Task: estimate the DFT-PBE result for CdInAlO4 [R3m].
Answer: lowest optical phonon at the zone centre (negative if imaginary) 68.62 cm⁻¹

Task: estimate the PBE+D3 result for the (110) facet of CsCl-type LiAg (8.8 Å film).
Answer: calculated band gap 0.00 eV

Task: estimate the DFT (LDA) result for the (010) facet of orthorhombic W3MoSi8 [Cmmm] (11.8 Å film).
Answer: density of states within about 0.2 eV of the Fermi level 0.503 states/eV per atom

Q: What does MACE-MPA-0 (machine-learned potential) give for VWN2 [Imm2] (remark: without LO-TO splitting)?
A: The highest zone-center phonon is 441 cm⁻¹.

Task: estimate the DFT-PBE result for orthorhombic MgZnF4 [Cmmm].
Answer: calculated widest gap near the Fermi level 4.799 eV and calculated gap between filled and empty levels 4.799 eV

Q: What does DFT-PBEsol give for a N atom occupying an O lattice site (site 1 of 4) in tetragonal TaNbV2O10 [P4] (10% N)?
A: The net spin moment of the cell is 1 μB and the largest spin moment on one atom is 0.439 μB.

Q: What does DFT (LDA) give for the (010) facet of herzenbergite (stannous sulfide) (6.0 Å film) (remark: doubtful)?
A: The surface energy is 0.63 J/m².

Task: estimate the PET-OMat-S+D3(BJ) (machine-learned potential) result for alpha-caesium lead bromide.
Answer: formation energy -1.54 eV per atom

Q: What does DFT-PBEsol give for the (0001) surface of W4Mo [R-3m] (4.6 Å film) (remark: doubtful)?
A: The density of states within about 0.2 eV of the Fermi level is 0.703 states/eV per atom.

Task: estimate the PET-OMat-S (machine-learned potential) result for the (0001) surface of TaGe2 [P6222] (9.0 Å film).
Answer: surface energy 1.50 J/m²

Task: estimate the PBEsol+D3(BJ) result for an I atom occupying a Se lattice site in trigonal CdBeSeTe [P3m1] (1 in 9) (remark: doubtful: it includes the strain energy of another functional's geometry).
Answer: substitution energy 1.44 eV

Q: What does DFT-PBEsol give for the (110) surface of eta-AuSn4 [Ccce] (11.6 Å film) (remark: doubtful: it includes the strain energy of another functional's geometry)?
A: The surface energy is 0.56 J/m².